Computed values

| compound | space group | case | method | remark | work function [eV] |
|---|---|---|---|---|---|
| RhCo | C2/m | (001) surface, 15.8 Å film | DFT (r2SCAN) | - | 4.67 |
| TiSnSSe$_3$ | Pm, No. 6 | two-dimensional crystal, 1 ML | r2SCAN+D3(BJ) | doubtful | 5.94 |